Simulation summary

With DFT-PBEsol, we obtain for a (001)-oriented Mo3Zn2N surface [P4_132, #213] (slab thickness = 10.1 Å) a work function of 4.37 eV.

Calculations on a Cd-for-Zn substitution in Mg3AuZn2 [P4/mmm, #123] (1/8 substitution) with DFT-r2SCAN yield a density of states within about 0.4 eV of the Fermi level of 0.272 states/eV per atom.